Calculated properties

With DFT-r2SCAN, we obtain for an ordered alloy with Al on 1 of 4 Ga sites in GaN in P63mc (wurtzite structure, neutral Ga3AlN4 cell of symmetry P3m1, Al fills whole (0001) planes, in tension along [0001], other stresses relaxed) a separation of the gallium–nitrogen neighbours most extended by the load at 0% applied tensile strain of 1.964 angstrom, a separation of the gallium–nitrogen neighbours most extended by the load at 1% applied tensile strain of 1.974 angstrom, a separation of the gallium–nitrogen neighbours most extended by the load at 2.5% applied tensile strain of 1.993 angstrom, a separation of the gallium–nitrogen neighbours most extended by the load at 5% applied tensile strain of 2.028 angstrom, a separation of the gallium–nitrogen neighbours most extended by the load at 7.5% applied tensile strain of 2.073 angstrom and a separation of the gallium–nitrogen neighbours most extended by the load at 10% applied tensile strain of 2.129 angstrom.